When AuCu3-type Pd₃La is calculated with r2SCAN meta-GGA, the elastic stiffness c44 is 50.61 GPa, the Poisson's ratio (Voigt–Reuss–Hill average) is 0.326, the polycrystalline longitudinal sound velocity is 4.220 km/s, the polycrystalline transverse sound velocity is 2.146 km/s and the elastic Debye temperature θD is 270.3 K.